First-principles data

formula & symmetry & case & functional & theoretical minimum direct band gap [eV] \\
\hline
orthorhombic Sr$_4$N$_2$Se & No. 63 & - & DD-r²SCANH & 1.840 \\
InGaAl2N4 & R3m & -1.2% biaxial strain in the (0001) plane & hybrid DFT (HSE06) & 2.139 \\
cubic Ba$_4$S$_3$Se & No. 221 & - & AM05 & 2.064 \\
orthorhombic CsRbSbF$_5$ & No. 38 & ε$_{biax}$ = +1.6% in the (100) plane & N12 & 5.030 \\
tetragonal LaSbO$_4$ & No. 88 & - & DD-RSH-CAM & 6.061 \\
Ag2Al2SSe3 & C2 & - & HISS+SOC & 2.970 \\
trigonal SrPbSO$_6$ & No. 149 & using the SrGeSO$_6$ cell parameters & DSH & 6.281 \\
triclinic Bi$_2$Sb$_4$O$_8$S & No. 2 & - & optB88-vdW & 2.078 \\